formula	space group	case	theory	average volume per atom [Å³ per atom]
D022 Ni3W	-	-	optPBE-vdW	12.0
cubic ordered LiMg0.5Zn0.5	Fm-3m	-	vdW-DF-cx	16.4
orthorhombic NiCoGeSi	Pmn21	-	PET-OMat-S (machine-learned potential)	12.7
tetragonal ZnAu2Pd	I-4m2	-	r2SCAN	15.9
CaNi3ZnAl	P2/m	-	PET-OMat-S (machine-learned potential)	15.1
tetragonal Ag2BaBr8	I422	-1% uniaxial strain along [110]	PBEsol	31.0
monoclinic Fe3YLa2Si6	C2/m	-	MS0	17.4
monoclinic Ga2Cs2SeTe3	C2	-	r2SCAN	38.4